barium ruthenium phosphide BaRu2P2 in I4/mmm by r²SCAN => logarithmic mean energy of the phonons that couple in r2SCAN 18.6 meV, product of λ and the phonons' mean square energy in r2SCAN 158 meV²
calcium palladium hydride CaPdH in P4/mmm by r²SCAN => logarithmic mean energy of the phonons that couple in r2SCAN 31.1 meV, London penetration depth without defects in r2SCAN 41 nm, coherence length without defects in r2SCAN 3414 nm, product of λ and the phonons' mean square energy in r2SCAN 1912 meV²